First-principles data

reaction of WCl5 with N2H4 to form W(NH2NH)Cl4 and HCl in the gas phase
functional: transition-state theory with Eckart tunneling on ωB97M-V//ωB97X-D3(BJ)
remark: this method missed its lab check on rates; a lower saddle may exist; a far lower saddle may exist; overstated, as the saddle lies below the reactants; strong spin-orbit coupling is left out
log10 per-collision reaction probability (HPL, 100 °C): -1.7
log10 per-collision reaction probability (HPL, 200 °C): -2.7
log10 per-collision reaction probability (HPL, 300 °C): -3.3
log10 per-collision reaction probability (HPL, 400 °C): -3.7

protolytic cleavage of a ligand from NbF5 by (CH3)3CNH2 yielding Nb((CH3)3CNH)F4 and HF in the gas phase
functional: transition-state theory with Eckart tunneling on ωB97M-V//ωB97X-D3(BJ)
remark: this method missed its lab check on rates; the pair may be trapped as a complex
log10 per-collision reaction probability (HPL, 100 °C): -10.2
log10 per-collision reaction probability (HPL, 200 °C): -9.1
log10 per-collision reaction probability (HPL, 300 °C): -8.3
log10 per-collision reaction probability (HPL, 400 °C): -7.8